With PBE+U, we obtain for monoclinic Al4 Ba6 Gd2 O15 (C2, no. 5) a magnetic moment per atom of 0.52 Bohr magnetons per atom. With DFT (PBE), we obtain for tetragonal Cd1 Co1 O2 (P-4m2, no. 115) (uniaxially strained by +1% along [110], zero transverse strain) a magnetic moment per atom of 0.00 Bohr magnetons per atom. With DFT-LDA, we obtain for orthorhombic Co1 Fe1 (Cmmm, no. 65) (uniaxial strain ∥ [001]: +2.25%) a magnetic moment per atom of 2.16 Bohr magnetons per atom. Measurements on unstrained Co1 Fe1 (CuZn type, Pm-3m) find a saturation moment per atom of 2.35 μB (0 K, ordered state). With DFT (PBEsol), we obtain for tetragonal Co6 Ga1 N2 Pd1 (P4/mmm, no. 123) a magnetic moment per atom of 0.67 Bohr magnetons per atom. Calculations on cubic Ge3 Li3 Ni2 (Pn-3m, no. 224) with DFT (PBE) yield a magnetic moment per atom of 0.00 Bohr magnetons per atom. Calculations on SrMn2BiO6 (I4mm) (spins ferromagnetic) with DFT-LDA yield a magnetic moment per atom of 0.68 Bohr magnetons per atom. Calculations on orthorhombic Ba1 O6 Ru2 Sr1 (Imm2, no. 44) with DFT (PBE) yield a magnetic moment per atom of 0.39 Bohr magnetons per atom. With DFT (PBEsol), we obtain for szomolnokite (H2FeSO5) (C2/c, no. 15) (remark: not the ground state) a magnetic moment per atom of 0.44 Bohr magnetons per atom.